- monoclinic Pt3Ni3Ge2Si (space group Pm, #6): PBEsol mean Pt–neighbor distance (11 nearest neighbors) 2.713 Å